Computed values

compound & symmetry & theory & bulk modulus B$_0$ [GPa] \\
\hline
BaZn(SO$_4$)$_2$ & P-3, trigonal & r2SCAN & 46 \\
Sr4As3 & Pbam & r²SCAN+rVV10 & 39 \\